{"compound": "Br₁₀Hf₃I₂Ti", "space_group": "Cm", "method": "LDA", "net magnetization [μ_B/atom]": 0.06}
{"compound": "TmNi2P2", "space_group": "I4/mmm", "system": "(100) surface, 3.8 Å film", "method": "r²SCAN", "net magnetization [μ_B/atom]": 0.29}
{"compound": "Cr₂MnV(100) surface", "space_group": "I4/mmm", "system": "slab thickness = 6.0 Å", "method": "PBEsol", "remark": "doubtful", "net magnetization [μ_B/atom]": 0.14}
{"compound": "Cd₄Mn₃Sc₂", "space_group": "Fmmm", "method": "r²SCAN", "net magnetization [μ_B/atom]": 1.16}
{"compound": "Ir4Co", "space_group": "I4/m", "system": "(110) surface, 8.4 Å film", "method": "LDA", "net magnetization [μ_B/atom]": 0.29}
{"compound": "Fe2Pt4Ni3", "space_group": "C2/m", "method": "PBEsol", "net magnetization [μ_B/atom]": 1.01}
{"compound": "CoGe₂La(001) surface", "space_group": "Cmcm", "system": "slab thickness = 10.5 Å", "method": "LDA", "net magnetization [μ_B/atom]": 0.00}
{"compound": "Co₄Ni₃Pd(010) surface", "space_group": "C2/m", "system": "slab thickness = 6.3 Å", "method": "PBEsol", "net magnetization [μ_B/atom]": 1.20}
{"compound": "GeNi₅(110) surface", "space_group": "Cmme", "system": "slab thickness = 4.0 Å", "method": "r²SCAN", "net magnetization [μ_B/atom]": 0.51}
{"compound": "Rh₂Ti", "system": "(010) slab, ca. 12 Å thick, outermost titanium exchanged for manganese", "method": "r²SCAN", "net magnetization [μ_B/atom]": 0.62}
{"compound": "FeHf₂Ni₆", "space_group": "C2/m", "method": "r²SCAN", "net magnetization [μ_B/atom]": 0.45}
{"compound": "Cl₃I₃K₂Mn", "space_group": "Fmm2", "method": "HSE06", "net magnetization [μ_B/atom]": 0.33}
{"compound": "Co₂Ni₂Ru", "space_group": "C2/m", "method": "AM05", "net magnetization [μ_B/atom]": 0.77}
{"compound": "Ni₄Pt₅", "system": "(001) slab, approximately 8 Å thick, {210} in cubic notation, with gold replacing the outermost nickel", "method": "PBEsol", "net magnetization [μ_B/atom]": 0.26}
{"compound": "Co₄Zn", "space_group": "I4/m", "method": "r²SCAN", "net magnetization [μ_B/atom]": 1.39}
{"compound": "Mn₂O₆Ti", "space_group": "P-31m", "method": "r2SCAN+rVV10", "remark": "not the ground state", "net magnetization [μ_B/atom]": 0.67}